* ordered Hg0.5Zn0.5Te (P-4m2, tetragonal): HSE06 + spin-orbit coupling intrinsic thermopower at 600 K -426 μV K⁻¹, intrinsic thermopower at 900 K -284 μV K⁻¹
* CuScS2 (P3m1): DFT-r2SCAN highest LO frequency of the IR-active modes 395 cm⁻¹
* FeMoO6Ta (P42nm, tetragonal): r2SCAN+U and HSE06 highest LO frequency of the IR-active modes 851 cm⁻¹
* CuInS3Zr (Cmcm, orthorhombic): DFT-r2SCAN NN Cu–S separation 2.28 Å, NN Zr–S separation 2.59 Å, NN In–S separation 3.09 Å